First-principles data

Within r2SCAN, a (1 1 0)-oriented rutile vanadium dioxide surface (9.6 Å film) is found to have a net magnetization of 0.33 Bohr magnetons per atom.

a (0001)-oriented rhombohedral Ta-Co-Ni compound TaCo2Ni surface [R-3m, no. 166] (12.3 Å film) was studied in HSE06, where its net magnetization equals 0.42 Bohr magnetons per atom.